Calculated properties

HLE17 gives C$_{14}$H$_6$Mn$_2$O$_6$ in P$\bar{1}$ a calculated lowest direct bandgap of 2.708 eV.

HSE06 predicts that Mg4ZnCdO6 in C2 (-1% uniaxial strain along [010]) has a calculated lowest direct bandgap of 3.975 eV, a hole effective mass m$_h$* harmonically averaged over directions of 0.886 m_0, an E$_{strain}$ of 0.878 meV/atom and an axial stress under uniaxial loading (tensile positive) of -2.647 GPa.

HSE06 gives BaOSe$_2$Si in P2$_1$2$_1$2$_1$ a calculated lowest direct bandgap of 4.158 eV, a modulus of rigidity (Hill average) of 15.67 GPa, a Young's modulus E in the Hill approximation of 37.22 GPa, a Poisson's ratio from the Hill-averaged bulk and shear moduli of 0.188, a v$_L$ (polycrystal) of 3.054 km/s and a S-wave velocity of the polycrystalline material of 1.894 km/s.

WC predicts that Br$_2$ClHTl$_4$ in P2/m (at the lattice parameters of Cs$_4$HClBr$_2$) has a calculated lowest direct bandgap of 1.847 eV.

HSE06 predicts that rock-salt MgS in Fm-3m has a calculated lowest direct bandgap of 4.862 eV.

HSE06+D3(BJ) predicts that C4HN5 in P21/c (at 4 GPa) has a calculated lowest direct bandgap of 4.863 eV.

TM predicts that Cl$_7$InSe in P1 (under an applied pressure of 1 GPa) has a calculated lowest direct bandgap of 3.144 eV.

QSGW predicts that zinc aluminate in P$\bar{4}$2m has a calculated lowest direct bandgap of 7.331 eV.

HSE06 predicts that Al$_2$As$_7$Ga$_4$In in R3m has a calculated lowest direct bandgap of 1.167 eV.

vdW-DF predicts that SrCaZnP2 in Cmc21 (-3% biaxial strain in the (001) plane) has a calculated lowest direct bandgap of 1.218 eV.

HSE06 predicts that CsNaOsO4 in I-4 (+2% uniaxial strain along [001], other dimensions held) has a calculated lowest direct bandgap of 2.460 eV, an E$_{strain}$ of 0.714 meV/atom and an axial stress under uniaxial loading (tensile positive) of 0.474 GPa.

HSE12s gives Na2BaSiSe4 in I-42m a calculated lowest direct bandgap of 3.203 eV.